Computed values

At the HSE06 level, a (011̄2)-oriented surface of hafnium ruthenium antimonide (Hf₂Ru₃Sb₂) (R3m) (terminated by 2 Sb over 2 Ru, from the bulk band edges) shows an electron affinity (EA) of 3.5 eV.

According to r²SCAN with HSE06 band edges, an interstitial N atom in bixbyite In₂O₃ (Ia3̄) (remark: further charges may be stable) has a structural relaxation energy after a defect of charge +3 captures an electron of 1.07 eV, a mean phonon energy Eph for capture of an electron by the +3 charge state of 79 meV, a lower bound on the electron–phonon coupling strength (Huang–Rhys S) for electron capture at defect charge +3 of 13.5 and a classical energy barrier to non-radiative electron capture by the defect in charge state +3 of 0.06 eV.

According to r²SCAN, a (101̄1)-oriented surface of In-Bi compound In₅Bi (R32) (terminated by In over In and In and, on the other side, terminated by In over In and Bi) has a mean E_surf of 0.36 J m-2 and an azimuthally averaged mean surface stress (tensile > 0) of 0.2 N/m.

According to HSE06, Sr incorporated on the Hf sublattice adjacent to Y incorporated on the Zr sublattice in hafnium zirconium oxide (HfZrO₄) (Pc) (an ordered alloy) (remark: the host may rearrange around Sr_Hf–Y_Zr(+1); the host may rearrange around Sr_Hf(+2)) has a binding energy ((Sr_Hf-Y_Zr)¹⁺ formed from Sr_Hf²⁺ + Y_Zr¹⁻, isolated defects minus complex) of 0.31 eV.

At the HSE06 level, the C1 F2 Ho2(0001) surface (P3̄m1) (terminated by F over Ho, from the bulk band edges) (remark: 4f levels left out) shows an ionization potential (IP) of 4.4 eV.

According to r²SCAN, a (100)-oriented surface of cobalt iron sulfide (Co₃FeS₄) (P4̄3m) (terminated by half a layer of Co over 2 S) has a surface relaxation Δz of the outer Co atoms (relative to the slab center, outward positive) of -1.42 Å.

At the r²SCAN+U level, the inverse spinel NiAl₂O₄(110) surface (P4₁22) (terminated by half a layer of Al over Ni₂Al₂O₆) shows an E_surf of 1.5 J m-2.

At the CCSD(T) embedded in RPA+ level, Ag migration by the interstitial mechanism in SnO (tetragonal, charge +1) (remark: this method missed its lab check) shows a ΔEm for migration in the (0 0 1) plane of 0.46 eV.

According to DD-RSH-CAM, a vacant O site in bridgmanite (MgSiO₃) (Pnma) (site 8d at 0.2 0.55 0.7) has a (1+/2+) double donor level above the valence band of 5.46 eV, a (1+/2+) double donor level below the conduction band of 4.42 eV, a (0/1+) donor level above the valence band of 5.64 eV, a (0/1+) donor level below the conduction band of 4.23 eV, a (1-/0) acceptor level above the valence band of 8.01 eV and a (1-/0) acceptor level below the conduction band of 1.86 eV.

According to HSE06, F on O's site in Ca2BiVO6 (Cmc21) (site 8b at 0.15 0.5 0.75) (remark: further charges may be stable) has a (0/1+) donor level above the valence band of 3.04 eV and a (0/1+) donor level below the conduction band of 1.16 eV.

At the r²SCAN+rVV10 with HSE06 band edges level, a Pr-on-Cs antisite in cesium praseodymium sulfide (CsPrS₂) (R3̄m) (remark: further charges may be stable) shows an E_ZPL (hole capture, initial charge +1) of 2.51 eV, a Franck–Condon shift for hole capture at charge +1 of 0.53 eV, an average phonon energy for hole capture in charge state +1 of 24 meV, a lower bound on the electron–phonon coupling strength (Huang–Rhys S) for hole capture at defect charge +1 of 22.3, a crossing-point barrier for nonradiative multiphonon hole capture by the center in charge state +1 of 1.86 eV and a luminescence band maximum for radiative capture of a hole by the defect with charge +1 of 1.98 eV.

According to r²SCAN, a (101̄0)-oriented surface of hafnium manganese antimonide (HfMnSb₂) (P3̄m1) (terminated by Sb over HfMn) has an E_surf of 0.9 J m-2.

At the r²SCAN+rVV10 level, a neutral vacant La site in lanthanum palladium antimonide (LaPdSb₂) (P4/nmm) (La-rich) shows a ΔEf of 4.6 eV.

At the r²SCAN with HSE06 band edges level, Br incorporated on the Se sublattice in Ge1 Ir1 Se1 (P2₁) (site 2a at 0.34 0.26 0.94, in the growth that favours it most) shows an E_f(q = +1, EF = E_VBM) of 0.85 eV, an E_f(q = 0, EF = E_VBM) of 1.61 eV and an E_f(q = -1, EF = E_VBM) of 2.51 eV.

According to r²SCAN+rVV10, LaBiOSe2 (P4/nmm) has an E_form of -1.9 eV atom⁻¹.

According to r²SCAN with HSE06 band edges, Al incorporated on the Zn sublattice in Ba1 O7 P2 Zn1 (P1̄) has a PL FWHM (300 K, hole capture, initial charge 0) of 0.87 eV.

According to r²SCAN+rVV10 with HSE06 band edges, a vacant Y site in Sb1 Se3 Y1 (P2₁/m) (remark: further charges may be stable) has a (3-/1+) transition level above the valence band of 0.23 eV and a (3-/1+) transition level below the conduction band of 1.11 eV.

According to r²SCAN with HSE06 band edges, Al incorporated on the Ge sublattice in Ca1 Ge1 O3 (P1̄) (site 2i at 0.48 0.44 0.81) (remark: further charges may be stable) has an emission linewidth at 300 K for electron capture by the 0 charge state of 0.73 eV.

According to r²SCAN with HSE06 band edges, interstitial Al in AlF3 (P4/nmm) has a (1-/0) acceptor level above the valence band of 8.49 eV and a (1-/0) acceptor level below the conduction band of 1.54 eV.

At the r²SCAN level, a (110)-oriented surface of Gd-Cu-In compound GdCu₄In (F4̄3m) (terminated by 2 Cu over GdCu₂In) shows a vacuum work function of 4.3 eV.

At the r²SCAN+rVV10 level, a (101̄1)-oriented surface of magnesium bismuth antimonide (Mg₃BiSb) (P3m1) (terminated by Mg over Bi, from the bulk band edges) shows an electron affinity (EA) of 3.2 eV.

At the r²SCAN+rVV10 level, a configurationally random alloy of Pb₀.₃₇₅Cd₀.₆₂₅S (P6₃/mmc) (remark: The cell didn't keep the structure that is given, since the atoms of one kind of site moved 0.66 Å together, its atoms lie 0.49 Å (rms) from their sites and it was strained by 34%, so its values are those of a distorted form) shows an E_form of -0.7 eV atom⁻¹.

According to HSE06, N incorporated on the O sublattice adjacent to an interstitial H atom in hafnon (HfSiO₄) has a metastable (4+/5+) transition level above the valence band of 0.46 eV, a metastable (4+/5+) transition level below the conduction band of 6.78 eV, a metastable (3+/4+) transition level above the valence band of 0.88 eV, a metastable (3+/4+) transition level below the conduction band of 6.36 eV, a metastable (2+/3+) triple donor level above the valence band of 0.16 eV and a metastable (2+/3+) triple donor level below the conduction band of 7.08 eV.

At the r²SCAN level, the (10-2) surface of Pb2NbO2(SeO3)2Cl (P21) (ending in O (out of OSe) over Se (out of OSe) and O) shows a surface relaxation Δz of the outer O atoms (relative to the slab center, outward positive) of 0.12 Å.